{"formula": "C15 TaCo2", "case": "titanium dopant on a cobalt site (Ti(Co)), 1 of 16 replaced", "xc": "PBEsol+DMFT", "maximum dynamically screened moment of a d shell in the paramagnetic state [μB]": 0.285, "largest instantaneous d-electron local moment [μB]": 1.607}
{"formula": "CsNaTiO3", "sg": "Cmcm", "xc": "PBEsol+DMFT", "maximum dynamically screened moment of a d shell in the paramagnetic state [μB]": 0.016, "largest instantaneous d-electron local moment [μB]": 1.207}
{"formula": "IrRh2Pt", "sg": "R-3m, #166", "xc": "PBEsol+DMFT", "maximum dynamically screened moment of a d shell in the paramagnetic state [μB]": 0.136, "largest instantaneous d-electron local moment [μB]": 1.293, "quasiparticle mass enhancement": 1.128}
{"formula": "Y2CoNiB2N2", "sg": "P-4m2, #115", "case": "neutral cobalt on the nitrogen site (Co(N)), 32-atom host supercell", "xc": "PBEsol+DMFT", "maximum dynamically screened moment of a d shell in the paramagnetic state [μB]": 0.128, "largest instantaneous d-electron local moment [μB]": 1.419}
{"formula": "Y2FeC2", "sg": "C2/m, #12", "xc": "PBEsol+DMFT", "maximum dynamically screened moment of a d shell in the paramagnetic state [μB]": 0.720, "largest instantaneous d-electron local moment [μB]": 1.881}
{"formula": "Pd5Ni", "sg": "R32, #155", "xc": "PBEsol+DMFT", "maximum dynamically screened moment of a d shell in the paramagnetic state [μB]": 0.833, "largest instantaneous d-electron local moment [μB]": 1.052}
{"formula": "Mn2Ga2Sn", "case": "slab model of the (0001) surface, thickness ≈ 15 Å, indices referred to the ordered cell, Cd substituted for the outermost Ga", "xc": "PBEsol+DMFT", "maximum dynamically screened moment of a d shell in the paramagnetic state [μB]": 2.795, "largest instantaneous d-electron local moment [μB]": 3.091}
{"formula": "YSc2Ni3", "sg": "P4/mmm, #123", "xc": "PBEsol+DMFT", "maximum dynamically screened moment of a d shell in the paramagnetic state [μB]": 0.063, "largest instantaneous d-electron local moment [μB]": 1.007, "quasiparticle mass enhancement": 1.161}
{"formula": "Sc2AlNbO7", "sg": "Cm", "case": "neutral O vacancy (site 4 of 5), 33-atom cell", "xc": "PBEsol+DMFT", "maximum dynamically screened moment of a d shell in the paramagnetic state [μB]": 0.028, "largest instantaneous d-electron local moment [μB]": 1.409}
{"formula": "CoSeBr", "sg": "Pmmn, #59", "case": "2D form, 1L", "xc": "PBEsol+DMFT", "maximum dynamically screened moment of a d shell in the paramagnetic state [μB]": 0.164, "largest instantaneous d-electron local moment [μB]": 1.358, "quasiparticle mass enhancement": 1.543}
{"formula": "ZnNi2Se4", "sg": "I41/amd, #141", "case": "neutral zinc vacancy (V(Zn)), 28-atom host supercell", "xc": "PBEsol+DMFT", "maximum dynamically screened moment of a d shell in the paramagnetic state [μB]": 0.246, "largest instantaneous d-electron local moment [μB]": 1.119}
{"formula": "Co2Sb3", "sg": "R-3c, #167", "xc": "PBEsol+DMFT", "maximum dynamically screened moment of a d shell in the paramagnetic state [μB]": 0.149, "largest instantaneous d-electron local moment [μB]": 1.349}
{"formula": "Fe3Pd2", "sg": "P4/mmm", "case": "Pt substituting for Pd (site 2 of 2), 25% Pt", "xc": "PBEsol+DMFT", "maximum dynamically screened moment of a d shell in the paramagnetic state [μB]": 2.807, "largest instantaneous d-electron local moment [μB]": 2.939}
{"formula": "V4AlSe8", "sg": "F-43m, #216", "xc": "PBEsol+DMFT", "maximum dynamically screened moment of a d shell in the paramagnetic state [μB]": 1.059, "largest instantaneous d-electron local moment [μB]": 2.087}
{"formula": "HfZrVS6", "sg": "R3, #146", "case": "neutral interstitial hafnium (Hf(i)), 36-atom host supercell", "xc": "PBEsol+DMFT", "maximum dynamically screened moment of a d shell in the paramagnetic state [μB]": 2.004, "largest instantaneous d-electron local moment [μB]": 2.376}
{"formula": "MgV4O10", "sg": "P-1, #2", "xc": "PBEsol+DMFT", "maximum dynamically screened moment of a d shell in the paramagnetic state [μB]": 0.951, "largest instantaneous d-electron local moment [μB]": 1.569}
{"formula": "MnIn2HfO6", "sg": "R3", "case": "neutral Hf-on-Mn antisite, 40-atom cell", "xc": "PBEsol+DMFT", "maximum dynamically screened moment of a d shell in the paramagnetic state [μB]": 4.841, "largest instantaneous d-electron local moment [μB]": 4.857}
{"formula": "Mn2CoB2", "sg": "Cmmm, #65", "case": "nickel dopant on a manganese site (Ni(Mn)), 12.5% Ni substitution", "xc": "PBEsol+DMFT", "maximum dynamically screened moment of a d shell in the paramagnetic state [μB]": 1.456, "largest instantaneous d-electron local moment [μB]": 2.312}
{"formula": "Co3Pt4Ni", "sg": "I4/mmm, #139", "case": "neutral cobalt vacancy (V(Co)) (next to 4 Ni and 8 Pt), 32-atom host supercell", "xc": "PBEsol+DMFT", "maximum dynamically screened moment of a d shell in the paramagnetic state [μB]": 1.587, "largest instantaneous d-electron local moment [μB]": 1.905}
{"formula": "MoFe3Ir12", "sg": "P4/mmm", "case": "Ni substituting for Ir (site 4 of 5), 8.33% Ni", "xc": "PBEsol+DMFT", "remark": "not the ground state", "maximum dynamically screened moment of a d shell in the paramagnetic state [μB]": 1.713, "largest instantaneous d-electron local moment [μB]": 2.356}
{"formula": "Fe4Ir4Mn4AlGa3", "sg": "P-43m, #215", "xc": "PBEsol+DMFT", "maximum dynamically screened moment of a d shell in the paramagnetic state [μB]": 2.835, "largest instantaneous d-electron local moment [μB]": 3.196}
{"formula": "MnCo2Sn", "sg": "P4/mmm, #123", "case": "neutral tin vacancy (V(Sn)), 32-atom host supercell", "xc": "PBEsol+DMFT", "maximum dynamically screened moment of a d shell in the paramagnetic state [μB]": 3.618, "largest instantaneous d-electron local moment [μB]": 3.754}
{"formula": "BiFeO3", "sg": "R-3, #148", "case": "antimony dopant on a bismuth site (Sb(Bi)), 1 of 8 replaced", "xc": "PBEsol+DMFT", "maximum dynamically screened moment of a d shell in the paramagnetic state [μB]": 4.674, "largest instantaneous d-electron local moment [μB]": 4.706}
{"formula": "CuBS2", "sg": "I-42d", "case": "Ti substituting for Cu, 25% Ti", "xc": "PBEsol+DMFT", "maximum dynamically screened moment of a d shell in the paramagnetic state [μB]": 2.563, "largest instantaneous d-electron local moment [μB]": 2.742}